| crystal | space group | theory | result |
|---|---|---|---|
| orthorhombic La₂RhIrGa₄ | Amm2, #38 | DFT-r2SCAN | interband ε2 (0.5 eV) 61; interband ε2 (0.75 eV) 34; interband ε2 (1 eV) 28; interband ε2 (1.25 eV) 26; interband ε2 (1.5 eV) 25; interband ε2 (2 eV) 20 |
| tetragonal Ca₂IrPt₃Si₄ | P4̄m2, #115 | DFT-r2SCAN | interband ε2 (3 eV) 7.8; interband ε2 (5 eV) 6.6 |
| orthorhombic Mg₃GaAl | Immm, #71 | DFT-r2SCAN | interband ε2 (3 eV) 10; interband ε2 (5 eV) 1.9 |
| orthorhombic ScTi₄N₆ | Cmcm, #63 | DFT-r2SCAN | interband ε2 (3 eV) 10; interband ε2 (5 eV) 9.6 |
| Ca2Pd6SiP | Pmmn | DFT-r2SCAN | interband ε2 (0.5 eV) 64; interband ε2 (0.75 eV) 28; interband ε2 (1 eV) 20; interband ε2 (1.25 eV) 19; interband ε2 (1.5 eV) 18; interband ε2 (2 eV) 13 |
| Li4Hg | I4/m | DFT-r2SCAN | interband ε2 (0.5 eV) 17; interband ε2 (0.75 eV) 48; interband ε2 (1 eV) 27; interband ε2 (1.25 eV) 18; interband ε2 (1.5 eV) 10; interband ε2 (2 eV) 4.3 |
| orthorhombic Ga₈Ge | Fmmm, #69 | DFT-r2SCAN | interband ε2 (0.5 eV) 212; interband ε2 (0.75 eV) 115; interband ε2 (1 eV) 66; interband ε2 (1.25 eV) 47; interband ε2 (1.5 eV) 33; interband ε2 (2 eV) 23 |
| YPdIn2 | Cmcm | DFT-r2SCAN | interband ε2 (0.5 eV) 43; interband ε2 (0.75 eV) 32; interband ε2 (1 eV) 35; interband ε2 (1.25 eV) 23; interband ε2 (1.5 eV) 23; interband ε2 (2 eV) 18 |
| hexagonal CaNi₃B₂ | P6₄22, #181 | DFT-r2SCAN | interband ε2 (0.5 eV) 95; interband ε2 (0.75 eV) 48; interband ε2 (1 eV) 31; interband ε2 (1.25 eV) 23; interband ε2 (1.5 eV) 23; interband ε2 (2 eV) 22 |
| Ti4AsN2 | Cmcm | DFT-r2SCAN | interband ε2 (3 eV) 11; interband ε2 (5 eV) 9.3 |
| tetragonal Mg₆In₂Sn | P4₂/mnm, #136 | DFT-r2SCAN | interband ε2 (0.5 eV) 146; interband ε2 (0.75 eV) 89; interband ε2 (1 eV) 58; interband ε2 (1.25 eV) 48; interband ε2 (1.5 eV) 39; interband ε2 (2 eV) 18 |
| tetragonal Sc₄HfN₄ | I4/m, #87 | DFT-r2SCAN | interband ε2 (3 eV) 4.1; interband ε2 (5 eV) 5.3 |